First-principles data

C_B(1,2)–C_N(0,1)–O_N(0,2)–Be_B(1,1) defect complex in hBN under (−0.5, 0)% strain by r2SCAN Berry phase and orbital centroids -> dipole moment difference between excited and ground states 5.14 D